formula  method  remark  result
I4/mmm MoSi2(110) on Fm-3m Co2MnAl(111)  r2SCAN+rVV10  -  work per unit area to separate the interface into two free surfaces 4.50 J m⁻²; shortest interfacial contact distance 2.15 Å; contact potential difference Φ(MoSi2) − Φ(Co2MnAl) -0.04 eV
largely disordered NbNi/a-Al2O3 interface, with 2 interfacial O atoms per nm²  r2SCAN  a learned potential made the glass  work function Φ of the detached electrode 4.189 eV; unrelaxed Wad 2.615 J m⁻²
Sc on ZnO(10-10)  r2SCAN  -  interfacial energy σ -9.99 J m⁻²
silver on top of beryllium telluride (110)  r2SCAN  -  interfacial energy σ 0.78 J m⁻²